r²SCAN+rVV10 shifted to the HSE06 gap gives monoclinic Cs₂RbNpBr₆ (P2₁/c) a long-wavelength index of refraction of 1.66, a high-frequency dielectric constant of 2.74, a n(589 nm) of 1.68, a double refraction at long wavelengths of 0.021, a birefringence value (Δn) at λ = 589 nm of 0.024 and an Abbe no. of 40.

DFT-r2SCAN predicts that tetragonal La₂PdAu₃Ge₄ (P4̄m2) has a mean net atomic charge of La from Bader analysis of 1.65 e, a mean net atomic charge of Pd from Bader analysis of -0.59 e, a mean net atomic charge of Au from Bader analysis of -0.97 e and a mean net atomic charge of Ge from Bader analysis of 0.05 e.

DFT-r2SCAN gives orthorhombic Rh₂In (Pnma) an interband ε2 at 0.5 eV of 91, an interband ε2 at 0.75 eV of 61, an interband ε2 at 1 eV of 58, an interband ε2 at 1.25 eV of 52, an interband ε2 at 1.5 eV of 41 and an interband ε2 at 2 eV of 21.

r²SCAN+rVV10 predicts that cubic Cs₆RaCl₈ (Fm3̄m) has a theoretical direct gap Eg,dir with spin-orbit coupling included of 5.40 eV.

r²SCAN+rVV10 gives SrCuInSe3 (P21/m) an electron effective mass at 3° from the a axis of 0.18 m₀, an electron m* (∥ b) of 0.19 m₀ and an electron mass 3° off the ab-plane normal of 0.21 m₀.

DFT-r2SCAN gives NdBe13 (Fm-3c) an elastic constant C11 of 286 GPa, an elastic constant C12 of 24.1 GPa and an elastic constant C44 of 125 GPa.

r²SCAN+U+rVV10 gives NaTlNiCl6 (P-31c) a main component Vzz of the EFG tensor at Na of -0.133 ×10²¹ V/m², a Na quadrupolar asymmetry parameter ηQ of 0.00, a magnitude of CQ(Na) of 0.334 MHz, a highest nuclear quadrupole resonance frequency of sodium of 0.167 MHz, a main component Vzz of the EFG tensor at Tl of 4.40 ×10²¹ V/m² and a Tl quadrupolar asymmetry parameter ηQ of 0.00.

r²SCAN+U gives CrTaMoO6 (C2/c) an average QTAIM atomic volume of Cr of 7.6 Å³, an average QTAIM atomic volume of Ta of 8.9 Å³, an average QTAIM atomic volume of Mo of 10.7 Å³ and an average QTAIM atomic volume of O of 11.9 Å³.